IF7 (Aea2): theory against experiment

Density
- calculated, r2SCAN+rVV10: 3.92 g/cm³
- experiment: 3.62 g/cm³ (I, orthorhombic, 128 K)